Computed values

Task: estimate the rVV10 result for tantalum tetrafluoride (TaF4) [I4/mmm] (-2% biaxial strain in the (001) plane).
Answer: DOS within ~0.2 eV of EF 0.593 states/eV per atom, strain energy per atom 11.00 meV atom⁻¹ and average of the two in-plane principal stresses (tension taken as positive) -7.225 GPa

Q: What does LDA+SOC give for D019 Co3W [P6_3/mmc] (-3% uniaxial strain along [0001], other dimensions held)?
A: The DOS within ~0.2 eV of EF is 0.981 states/eV per atom, the highest spin magnetic moment among all atomic sites is 0.067 μ_B and the largest orbital moment magnitude on any atom is 0.003 μ_B.

Q: What does LDA give for Sn2Cr [I4/mmm]?
A: The DOS within ~0.2 eV of EF is 0.370 states/eV per atom, the average vF is 1.893 10⁵ m/s, the modulus of rigidity (Hill average) is 66.65 GPa, the Young's modulus (Voigt–Reuss–Hill average) is 168.2 GPa, the C11 is 190.5 GPa and the C12 is 86.20 GPa.

Q: What does HSE06 give for hcp indium [P6_3/mmc]?
A: The DOS within ~0.2 eV of EF is 0.420 states/eV per atom and the average vF is 15.48 10⁵ m/s.